[DFT-r2SCAN] orthorhombic InGa3Sb4 in Amm2, at 1 GPa: mean atomic volume = 29.8 Å3/atom
[PBE+D3(BJ)] trigonal HfMoCl6 in P312, at 3 GPa: mean atomic volume = 20.7 Å3/atom